PET-MAD-S 1.6 (machine-learned potential) run on Hf₃SnSe₇Te [P3m1] (remark: doubtful: it includes the strain energy of another functional's geometry) finished: formation energy = -1.2 eV/atom
r2SCAN+rVV10 run on Sc₄Al₃N₇ [R3m] (remark: doubtful: it includes the strain energy of another functional's geometry) finished: formation energy = -1.9 eV/atom
mBEEF run on YLu2Au3 [P4/mmm] (remark: doubtful: it includes the strain energy of another functional's geometry) finished: formation energy = -1.0 eV/atom
r2SCAN+rVV10 run on MnPtO₄ [C2/m] finished: formation energy = -1.3 eV/atom
HSE run on Sc₄P₃Bi [Pm3̄m] finished: formation energy = -1.3 eV/atom
r2SCAN+D3(BJ) run on Hf₃TiS₂Se₆ [P3m1] finished: formation energy = -1.6 eV/atom
r²SCAN run on Al₇N₃P₃As [Imm2] finished: formation energy = -0.8 eV/atom
GGA-PBEsol run on Ta₂NbSiC₄ [P3m1] finished: formation energy = 0.1 eV/atom
GGA-PBEsol run on V₃WSi₂C₆ [P3m1], P3m1 configuration, 8% heteroatomic pairs finished: formation energy = 0.2 eV/atom
MACE-MPA-0+D3(BJ) (machine-learned potential) run on AgReO₄ [I4₁cd] finished: formation energy = -1.4 eV/atom; vs experiment: AgReO4 (I41/a): formation enthalpy -176 kcal/mol (298 K)
PET-OMAD-S (machine-learned potential) run on Ga₂B₂N₃P [R3m] finished: formation energy = -0.5 eV/atom
OFR2 run on BaScB2O6 [R-3] finished: formation energy = -2.8 eV/atom
PET-OMAD-S (machine-learned potential) run on Ta6HgAu [P4/mmm] finished: formation energy = 0.0 eV/atom
TM run on YAu2Al [Fm-3m] finished: formation energy = -0.6 eV/atom
PBEsol+D3(BJ) run on C₂N₂S₃ [Pnma] (remark: doubtful: it includes the strain energy of another functional's geometry) finished: formation energy = 0.4 eV/atom
mBEEF run on CoAl₂Si₂ [C2/m] (remark: doubtful: it includes the strain energy of another functional's geometry) finished: formation energy = -0.2 eV/atom
RPA@r2SCAN run on Nb₂MoNi [Fm3̄m] (remark: doubtful: it includes the strain energy of another functional's geometry) finished: formation energy = 0.0 eV/atom
optB88-vdW run on NiAu₅In₄ [C2/m] (remark: doubtful: it includes the strain energy of another functional's geometry) finished: formation energy = -0.2 eV/atom
r2SCAN+SOC run on Zn₂InSb₂ [I4/mmm] finished: formation energy = 0.0 eV/atom
r²SCAN run on V3GeSi5 [I4mm] finished: formation energy = -0.3 eV/atom
r²SCAN run on Ca₂MgHgAs₄ [I4̄m2] finished: formation energy = -0.7 eV/atom
rVV10 run on C₈H₆S₂ [P2₁/c] finished: formation energy = 0.0 eV/atom
PET-MAD-S 1.6 (machine-learned potential) run on AuCd5Ga4 [R-3m] finished: formation energy = 0.1 eV/atom
DFT-LDA run on CdGaBiSe [R3m] (remark: doubtful: it includes the strain energy of another functional's geometry) finished: formation energy = -0.2 eV/atom
SCAN run on Ag₂MnCl₄ [I4̄] (remark: doubtful: it includes the strain energy of another functional's geometry) finished: formation energy = -0.9 eV/atom
vdW-DF3-opt2 run on Ag₂CuSiS₂Se₂ [C2] (remark: doubtful: it includes the strain energy of another functional's geometry) finished: formation energy = -0.3 eV/atom
HSE06+D3(BJ) run on H3S2 [P1] finished: formation energy = -0.2 eV/atom
r²SCAN run on Nb3TaCo4 [P4/mmm] finished: formation energy = -0.2 eV/atom
GGA-PBEsol run on Na₂BiFeO₄ [P2/m] finished: formation energy = -1.3 eV/atom
r2SCAN+rVV10 run on ZrHf2PtS8 [P3m1] finished: formation energy = -1.5 eV/atom
SevenNet-0 (machine-learned potential) run on CaSb₂O₄ [I4/mmm] finished: formation energy = -1.7 eV/atom
HSE run on K₃TeO₄F [P4̄3m] finished: formation energy = -1.7 eV/atom